Simulation summary

Formula  Symmetry  Method  Result  measured
tetragonal diplatinum silicide  -  r²SCAN  density 14.99 g/cm³; energy above competing phases -73 meV/atom; cohesive energy 6.11 eV/atom; states at Fermi level 0.23 per eV per atom  density 16.268 g/cm³ (X-ray)
InCo2Ge  Fm-3m, #225  r²SCAN  density 9.36 g/cm³; energy above competing phases 257 meV/atom; cohesive energy 3.73 eV/atom; states at Fermi level 0.36 per eV per atom  -
Hg2AgBS4  Pmn2_1, #31  r²SCAN  density 6.46 g/cm³; energy above competing phases 29 meV/atom; cohesive energy 3.00 eV/atom  -
HgCo2Y6  Immm, #71  r²SCAN  density 6.22 g/cm³; energy above competing phases 21 meV/atom; cohesive energy 4.04 eV/atom; states at Fermi level 0.85 per eV per atom  -
La16TiCu15Sb32  I-42m  r2SCAN+rVV10  density 7.41 g/cm³; energy above competing phases 8 meV/atom; cohesive energy 4.35 eV/atom; states at Fermi level 0.19 per eV per atom  -
TiMn7Na32O32  P1, #1  r2SCAN+U  density 2.90 g/cm³; energy above competing phases 24 meV/atom  -
Mg5La3  Cmmm, #65  r²SCAN  density 3.76 g/cm³; energy above competing phases 66 meV/atom; cohesive energy 2.62 eV/atom; states at Fermi level 0.81 per eV per atom  -
Zr2BiO2  I4/mmm, #139  r²SCAN  density 8.63 g/cm³; energy above competing phases 66 meV/atom; cohesive energy 6.22 eV/atom; states at Fermi level 0.30 per eV per atom  -
Pt4CoCu4La16Ba7O40  P1, #1  HSE06  density 7.32 g/cm³; energy above competing phases 43 meV/atom  -
V15TaTi8O56  R3, #146  r²SCAN  density 2.95 g/cm³; energy above competing phases 14 meV/atom; cohesive energy 6.20 eV/atom  -
o-trizirconium tetranitride  -  r²SCAN  density 6.30 g/cm³; energy above competing phases -28 meV/atom; cohesive energy 6.98 eV/atom  Zr3N4 (phase not stated): density 5.9 g/cm³
GaZnAgTe3  Cm, #8  r2SCAN+rVV10  density 5.87 g/cm³; energy above competing phases 17 meV/atom; cohesive energy 2.93 eV/atom  -
AlAcO3  Pm-3m, #221  r²SCAN  density 8.70 g/cm³; energy above competing phases -112 meV/atom; cohesive energy 6.72 eV/atom  -
TaAgRb2S4  Fddd, #70  r²SCAN  density 4.03 g/cm³; energy above competing phases -8 meV/atom; cohesive energy 4.25 eV/atom  -
AlGd3O  Pm-3m, #221  r²SCAN  density 7.82 g/cm³; energy above competing phases 20 meV/atom; cohesive energy 5.13 eV/atom; states at Fermi level 0.36 per eV per atom  -
Bi2Sr2S5  Pnma, #62  r2SCAN+rVV10  density 5.36 g/cm³; energy above competing phases 21 meV/atom; cohesive energy 4.06 eV/atom  -